adsorbed W monomer on Ru(0001) with a quarter monolayer of W alloyed into the top layer / transition-state theory on RPBE with r2SCAN+rVV10's prefactor (remark: not checked against measurements; the added element's arrangement is assumed) / surface-diffusion hop rate per path, lowest-barrier direction, 25 °C 6.5e-05 s⁻¹ / surface-diffusion hop rate per path, lowest-barrier direction, 100 °C 0.14 s⁻¹ / surface-diffusion hop rate per path, lowest-barrier direction, 250 °C 900 s⁻¹ / surface-diffusion hop rate per path, lowest-barrier direction, 400 °C 120000 s⁻¹
isolated Mn_ad on Mo(110) (biaxial tension, ε = 3%) / transition-state theory on RPBE with r2SCAN+rVV10's prefactor (remark: not checked against measurements) / surface-diffusion hop rate per path, lowest-barrier direction, 25 °C 1.3e+08 s⁻¹ / surface-diffusion hop rate per path, lowest-barrier direction, 100 °C 9.1e+08 s⁻¹ / surface-diffusion hop rate per path, lowest-barrier direction, 250 °C 8.5e+09 s⁻¹ / surface-diffusion hop rate per path, lowest-barrier direction, 400 °C 2.9e+10 s⁻¹
single zirconium atom on the (110) face of copper / transition-state theory on r2SCAN+rVV10 (remark: this method missed its lab check on barriers; the adatom is metastable, as it's lower once it enters or rearranges the surface; only a scale, as the barrier is under 3 kT) / surface-diffusion hop rate per path, lowest-barrier direction, 25 °C 1.3e+11 s⁻¹ / surface-diffusion hop rate per path, lowest-barrier direction, 100 °C 2.2e+11 s⁻¹ / surface-diffusion hop rate per path, lowest-barrier direction, 250 °C 3.9e+11 s⁻¹ / surface-diffusion hop rate per path, lowest-barrier direction, 400 °C 5.5e+11 s⁻¹
single osmium atom on the (111) face of aluminum / transition-state theory on r2SCAN+rVV10 (remark: this method missed its lab check on barriers; it's partly embedded in the top layer; the prefactor is assumed, and may be tenfold off) / surface-diffusion hop rate per path, lowest-barrier direction, 25 °C 3.6e+06 s⁻¹ / surface-diffusion hop rate per path, lowest-barrier direction, 100 °C 8.1e+07 s⁻¹ / surface-diffusion hop rate per path, lowest-barrier direction, 250 °C 3e+09 s⁻¹ / surface-diffusion hop rate per path, lowest-barrier direction, 400 °C 2.4e+10 s⁻¹